First-principles data

| Compound | System | Functional | Remark | Result |
|---|---|---|---|---|
| initially bare GaAs(110), after adsorbing 8.9 Br per nm² | reaction 1/2 Br2(g) → Br(surface), 1.35 nm² cell | r2SCAN+rVV10 | this method missed its lab check on metals; a rebuilt layer, which a real surface needn't reach | mean reaction energy (from zero up to this coverage) -1.52 eV; mean reaction energy (from 5.9 per nm² up to this coverage) -1.11 eV |
| ferroelectric o-phase (Pca21) Hf0.5Zr0.5O2 (001) layer between two grounded Ti-terminated TiN (111) contacts | 8 cation planes thick, ordered alloy, rock-salt TiN strained to fit the film, abrupt single-domain model, polarization counted from cubic fluorite, with Ta in place of the metal of the electrode's first plane at its top interface, polarized away from the top interface, planes counted from the interface that the polarization points away from | r2SCAN+rVV10 | not checked against measurements; the film became distorted at an interface | out-of-plane polar cation-anion offset in cation plane 2 0.24 Å; out-of-plane polar cation-anion offset in cation plane 3 0.26 Å; out-of-plane polar cation-anion offset in cation plane 4 0.26 Å; out-of-plane polar cation-anion offset in cation plane 5 0.26 Å; out-of-plane polar cation-anion offset in cation plane 6 0.26 Å; out-of-plane polar cation-anion offset in cation plane 7 0.17 Å |